{"compound": "orthorhombic Ta2TiVO8 (tantalum titanium vanadium oxide)", "space_group": "Cmmm, orthorhombic", "method": "LDA+U", "net moment [μB/atom]": 0.2}
{"compound": "MoGaOF2", "space_group": "P4/mmm", "method": "LDA+SOC", "remark": "doubtful", "net moment [μB/atom]": 0.0}
{"compound": "tetragonal CrPd6In intermetallic", "space_group": "P4/mmm, tetragonal", "system": "+1.5% uniaxial strain along [100]", "method": "r²SCAN", "net moment [μB/atom]": 0.0}
{"compound": "tetragonal Ba2YFe3O8 (barium yttrium iron oxide)", "space_group": "P4/mmm, tetragonal", "system": "-0.75% biaxial strain in the (100) plane", "method": "HSE", "net moment [μB/atom]": 1.1}
{"compound": "tetragonal SrMoFeP2 (strontium molybdenum iron phosphide)", "space_group": "I-4m2, tetragonal", "method": "TPSS", "net moment [μB/atom]": 0.5}
{"compound": "tetragonal FeSn5 intermetallic", "space_group": "I4/mcm, tetragonal", "method": "HSE", "net moment [μB/atom]": 0.5}
{"compound": "cubic Ba2RhZnSe6 (barium rhodium zinc selenide)", "space_group": "Fm-3m, cubic", "method": "BLYP", "net moment [μB/atom]": 0.2}
{"compound": "NpCo2Si2", "space_group": "I4/mmm", "method": "MVS", "remark": "not the ground state; doubtful", "net moment [μB/atom]": 0.3}